{"formula": "O dangling bond (backed by two Hf) with Cl in place of the O near the interface of amorphous HfO2 on monolayer MoS2", "case": "a-HfO2 side of interface 2, d = 1.2 Å", "xc": "r²SCAN+rVV10", "remark": "one site in one model; not checked against measurements", "passivation reaction energy (negative if exothermic) exchanging atoms with Cl2 molecules and O2 molecules (Fermi level at mid-gap of monolayer MoS2) [eV]": 0.09}